When bulk GaN (P63mc) in which germanium occupies 6.25% of the nitrogen positions (impurity density 2.7×10²¹ cm⁻³) (neutral dopants in a periodic supercell, undoped r2SCAN lattice parameters, without SOC) is calculated with TASK on r²SCAN geometries (remark: not checked against measurements; one dopant per cell can't show mixed charge states), the number of delocalized host-band carriers per dopant atom is 0.00.